DFT-LDA predicts that wurtzite AlN with In on 16.7% of the cation sites, with the dopants filling whole columns along c (stress-free, Al40In8N48 cell) has a vL along c at constant D of 9.47 km/s.